Simulation summary

Within DFT-r2SCAN, Ti3SiN2 in P63/mmc is found to have an electrical resistivity of a square nanowire 8 nm wide at room temperature (r2SCAN, with any SOC correction) of 65.4 μΩ·cm, a r2SCAN Drude scattering time τ of electrons at room temperature, including any SOC correction of 9.2 fs, a phonon-limited electrical resistivity at 77 K from the Ziman formula of 3.96 μΩ·cm, a Drude plasma frequency from r2SCAN, SOC-corrected where applicable of 3.17 eV, a (1/ρ)(dρ/dT) of the phonon-limited resistivity at room temperature in r2SCAN with any SOC correction of 0.447 % per K and a resistivity along the most resistive direction divided by that along the least resistive (r²SCAN, any spin-orbit correction included) of 1.24.
Within DFT-r2SCAN, PdGe2 in Pnnm is found to have an electrical resistivity of a square nanowire 8 nm wide at room temperature (r2SCAN, with any SOC correction) of 22.4 μΩ·cm, a r2SCAN Drude scattering time τ of electrons at room temperature, including any SOC correction of 8.8 fs, a Ziman resistivity ρ_e-ph at T = 77 K (r²SCAN plus SOC correction, if any) of 3.36 μΩ·cm, a Drude plasma frequency from r2SCAN, SOC-corrected where applicable of 5.33 eV, a (1/ρ)(dρ/dT) of the phonon-limited resistivity at room temperature in r2SCAN with any SOC correction of 0.356 % per K and a resistivity along the most resistive direction divided by that along the least resistive (r²SCAN, any spin-orbit correction included) of 2.04.
ScNb2B6 in P6/mmm was studied in DFT-r2SCAN, where its electrical resistivity of a square nanowire 8 nm wide at room temperature (r2SCAN, with any SOC correction) equals 20.0 μΩ·cm, its r2SCAN Drude scattering time τ of electrons at room temperature, including any SOC correction equals 16.9 fs, its Ziman resistivity ρ_e-ph at T = 77 K (r²SCAN plus SOC correction, if any) equals 0.51 μΩ·cm, its Drude plasma frequency from r2SCAN, SOC-corrected where applicable equals 6.04 eV, its (1/ρ)(dρ/dT) of the phonon-limited resistivity at room temperature in r2SCAN with any SOC correction equals 0.487 % per K and its resistivity anisotropy ρ_max/ρ_min equals 1.18.
ordered ZrGe0.5Si1.5 in Pmmn was studied in DFT-r2SCAN, where its electrical resistivity of a square nanowire 8 nm wide at room temperature (r2SCAN, with any SOC correction) equals 35.1 μΩ·cm, its r2SCAN Drude scattering time τ of electrons at room temperature, including any SOC correction equals 19.3 fs, its Ziman resistivity ρ_e-ph at T = 77 K (r²SCAN plus SOC correction, if any) equals 1.69 μΩ·cm, its Drude plasma frequency from r2SCAN, SOC-corrected where applicable equals 3.67 eV, its (1/ρ)(dρ/dT) of the phonon-limited resistivity at room temperature in r2SCAN with any SOC correction equals 0.402 % per K and its resistivity anisotropy ρ_max/ρ_min equals 3.12.
Within DFT-r2SCAN, Zr2N in P-31m (spin-orbit: if heavy) is found to have an electrical resistivity of a square nanowire 8 nm wide at room temperature (r2SCAN, with any SOC correction) of 106.6 μΩ·cm.
Within DFT-r2SCAN, TiMo7 in Im-3m is found to have an electrical resistivity of a square nanowire 8 nm wide at room temperature (r2SCAN, with any SOC correction) of 17.0 μΩ·cm, a r2SCAN Drude scattering time τ of electrons at room temperature, including any SOC correction of 17.7 fs, a Ziman resistivity ρ_e-ph at T = 77 K (r²SCAN plus SOC correction, if any) of 0.57 μΩ·cm, a Drude plasma frequency from r2SCAN, SOC-corrected where applicable of 7.02 eV, a (1/ρ)(dρ/dT) of the phonon-limited resistivity at room temperature in r2SCAN with any SOC correction of 0.386 % per K and a resistivity along the most resistive direction divided by that along the least resistive (r²SCAN, any spin-orbit correction included) of 1.00.
Within DFT-r2SCAN, Sc2Al3 in Fdd2 is found to have an electrical resistivity of a square nanowire 8 nm wide at room temperature (r2SCAN, with any SOC correction) of 49.4 μΩ·cm, a r2SCAN Drude scattering time τ of electrons at room temperature, including any SOC correction of 11.2 fs, a phonon-limited electrical resistivity at 77 K from the Ziman formula of 5.56 μΩ·cm, a Drude plasma frequency from r2SCAN, SOC-corrected where applicable of 3.21 eV, a (1/ρ)(dρ/dT) of the phonon-limited resistivity at room temperature in r2SCAN with any SOC correction of 0.378 % per K and a resistivity along the most resistive direction divided by that along the least resistive (r²SCAN, any spin-orbit correction included) of 1.72.
Within DFT-r2SCAN, Ca2N (dicalcium nitride) in R-3m is found to have an electrical resistivity of a square nanowire 8 nm wide at room temperature (r2SCAN, with any SOC correction) of 26.1 μΩ·cm, a r2SCAN Drude scattering time τ of electrons at room temperature, including any SOC correction of 63.0 fs, a Ziman resistivity ρ_e-ph at T = 77 K (r²SCAN plus SOC correction, if any) of 0.86 μΩ·cm, a Drude plasma frequency from r2SCAN, SOC-corrected where applicable of 2.82 eV, a (1/ρ)(dρ/dT) of the phonon-limited resistivity at room temperature in r2SCAN with any SOC correction of 0.411 % per K and a resistivity anisotropy ρ_max/ρ_min of 21.07.